DFT results

Calculations on Hg (space group Im-3m) with r2SCAN yield a calculated density of 12.33 g/cm³, an E_hull (compound itself excluded from the hull) of -7 meV atom⁻¹, an energy of cohesion of 0.47 eV per atom and a DOS(EF) of 0.19 per eV per atom. As measured, Hg (solid, R-3m) has a density of 14.193 g/cm³ (234.35 K) and a cohesive energy of 68 kJ/mol.